Calculated properties

## AgSbH₆ (space group P4/mmm), P4/mmm order with 67% unlike pairs
SOGGA results
V/N: 13 Å³/atom